Simulation summary

[SOGGA] CuGa3 [P42/mnm]: density of states within about 0.4 eV of the Fermi level = 0.369 states/eV per atom
[PBEsol] Nb7Co6 [#166], +2% [1-100] uniaxial strain: density of states within about 0.4 eV of the Fermi level = 1.076 states/eV per atom, energy relative to the unstrained cell = 4.787 meV/atom, uniaxial stress, positive in tension = 5.954 GPa
[LDA] TaNbS4 [P-3m1], -1% biaxial strain in the (0001) plane: density of states within about 0.4 eV of the Fermi level = 0.670 states/eV per atom
[SOGGA] Ti3Co13 [P-6m2]: density of states within about 0.4 eV of the Fermi level = 1.137 states/eV per atom, spin polarisation near the Fermi level = -40.08 %, largest spin moment on one atom = 1.603 μB